Computed values

CaRhBi (Pnma) (gap: HSE06) was studied in Meep, on r²SCAN+rVV10, where its two-pitch best-focus delta of the mask equals 6.0 nm and its dense L/S contrast of the mask equals 97.0 %.